First-principles data

We ran DFT (PBEsol) on the band of the rock of SiH2 bonded to C and Ge (mixed with the rock of CH3 bonded to Si; one mode per cell) at the reacting site after the step SiH3CH3(g) → SiH2CH3* + H* (at two bonded surface atoms (bare Ge and bare Ge)) on otherwise H-terminated Si(110) (cell area 1.3 nm²) (remark: not checked against measurements; the product may have lower forms; rough, from few k-points) and found that its in-plane IR intensity per cell (x + y) is 1.6 km/mol.

We ran DFT (PBEsol) on the band of the N-H stretch of weakly hydrogen-bonded NH bonded to two Si (one mode per cell) at the reacting site after the step N-H* + Hf(NMe2)4 → N-Hf(NMe2)3* + HNMe2 on amorphous Si3N4 with 4.3 NH2 and 4.3 NH per nm² (1.2 nm² cell) (remark: not checked against measurements; one small patch, and a learned potential made the glass; the product may have lower forms; rough, from few k-points) and found that its in-plane IR intensity per cell (x + y) is 13 km/mol.

We ran DFT (PBEsol) on the band of the W-F stretch of F bonded to W (the higher in wavenumber of 2 such; one mode per cell) at the reacting site after the step O-H* + O-WF5* → (O)2WF4* + HF (earlier: WF6 binds at O-H and loses F as HF) on amorphous InGaZnO₄ with 6.9 OH/nm² (cell area 1.2 nm²) (remark: not checked against measurements; one small patch, and a learned potential made the glass; the product may have lower forms) and found that its integrated IR absorption intensity per cell, polarised along the surface normal is 110 km/mol.

We ran rev-vdW-DF2 on the band of the antisymmetric Mo-O stretch of O bonded to Mo and W (mixed with the W-O stretch of O bonded to Mo and W; one mode per cell) at the reacting site after the step MoO2Cl2 → MoO2Cl* + Cl* on WO₃(001) (monoclinic, clean surface) (cell area 1.1 nm²) (remark: not checked against measurements; the product may have lower forms; less sure, as it couples to atoms that were held) and found that its integrated IR absorption intensity per cell, polarised along the surface normal is 98 km/mol.

When the band of the antisymmetric C-H stretch of CH2 bonded to C and O (the lower in wavenumber of 2 such; one mode per cell) at the reacting site after the step O-HfCl3* + glycol → O-HfCl2(OCH2CH2OH)* + HCl (earlier: HfCl4 binds at O-H and loses Cl as HCl) on hydroxylated α-cristobalite SiO₂(101) (single silanols, 4.9 OH/nm²) (cell area 1.6 nm²) is calculated with rev-vdW-DF2 (remark: not checked against measurements; the product may have lower forms), the integrated IR absorption intensity per cell, polarised along the surface normal is 7.8 km/mol.

We ran DFT (PBEsol) on the band of the rock of CH3 bonded to C (mixed with the wag of CH2 bonded to C and Zn; the 2nd highest in wavenumber of 4 such; one mode per cell) at the reacting site before the step ZnEt* → Zn* + Et* (earlier: ZnEt2 dissociates at its bond to Et) on uncovered (0001) face of ruthenium (cell area 1.0 nm²) (remark: not checked against measurements) and found that its integrated IR absorption intensity per cell, polarised along the surface normal is 45 km/mol.

When the band of the antisymmetric C-H stretch of CH3 bonded to N (mixed with the C-H stretch of CH3 bonded to N; the 2nd highest in wavenumber of 3 such; 9 modes per cell) at the reacting site after the step Ti(NMe2)4 → Ti(NMe2)3* + NMe2* on uncovered (111) face of iridium (cell area 1.0 nm²) is calculated with DFT (PBEsol) (remark: not checked against measurements; the product may have lower forms), the integrated IR absorption intensity per cell, polarised along the surface normal is 49 km/mol.

We ran DFT (PBEsol) on the band of the O-H stretch of hydrogen-bonded OH bonded to two Hf (the lower in wavenumber of 2 such; one mode per cell) at the reacting site after the step O-H* + MoOCl4 → O-MoOCl3* + HCl on hydroxylated m-HfO₂(1̄11) with 2.3 terminal and 2.3 bridging OH groups per nm² (cell area 1.3 nm²) (remark: not checked against measurements; other bonds also changed, which the equation doesn't show; the product may have lower forms) and found that its integrated IR absorption intensity per cell, polarised along the surface normal is 140 km/mol.

When the band of the symmetric N-C stretch of CH3 bonded to N (3 modes per cell) at the reacting site after the step Ge-H* + Hf(NMe2)4 → Ge-Hf(NMe2)3* + HNMe2 on Ge(100)-(2×1):H with one H bonded to each Ge of every dimer (cell area 1.3 nm²) is calculated with r²SCAN+rVV10 (remark: not checked against measurements; the product may have lower forms), the integrated IR absorption intensity per cell, polarised along the surface normal is 17 km/mol.

When the band of the skeletal bend at CH bonded to two C and Co (mixed with the antisymmetric Co-C stretch of CH bonded to two C and Co; 2 modes per cell) at the reacting site after the step CoCp(CO)2 → Co(C5H5)(CO)* + CO* on uncovered (111) face of rhodium (cell area 1.0 nm²) is calculated with rev-vdW-DF2 (remark: not checked against measurements; the product may have lower forms), the integrated IR absorption intensity per cell, polarised along the surface normal is 0.7 km/mol.

We ran rev-vdW-DF2 on the band of the in-plane vibration of H bonded to three Mo (mixed with the up-and-down vibration of H bonded to three Mo; the higher in wavenumber of 2 such; one mode per cell) at the reacting site after the step NH3 → NH2* + H* (NH3 dissociates at a bond to H) on O/Mo(110) (2×1), 0.5 ML in threefold hollow sites (cell area 1.1 nm²) (remark: not checked against measurements; the product may have lower forms) and found that its integrated IR absorption intensity per cell, polarised along the surface normal is 0.9 km/mol.

We ran r²SCAN+rVV10 on the band of the umbrella of CH3 bonded to N (mixed with the antisymmetric deformation of CH3 bonded to N; 7 modes per cell) at the reacting site after the step Si-H* + Hf(NMe2)4 → Si-Hf(NMe2)3* + HNMe2 on hydrogen-terminated Si₀.₅Ge₀.₅(100) (2×1 reconstruction, one hydrogen atom at each end of every dimer) (cell area 1.2 nm²) (remark: not checked against measurements; one random arrangement of the alloy; the product may have lower forms) and found that its integrated IR absorption intensity per cell, polarised along the surface normal is 7.2 km/mol.

We ran DFT (PBEsol) on the band of the antisymmetric deformation of CH3 bonded to Si (4 modes per cell) at the reacting site after the step O-H* + O-SiMe2(NMe2)* → (O)2SiMe2* + HNMe2 (earlier: SiMe2(NMe2)2 binds at O-H and loses NMe2 as HNMe2) on OH-terminated α-Al₂O₃(0001) with 15.3 bridging OH nm⁻² (cell area 1.4 nm²) (remark: not checked against measurements; the product may have lower forms; rough, from few k-points) and found that its in-plane IR intensity per cell (x + y) is 4.9 km/mol.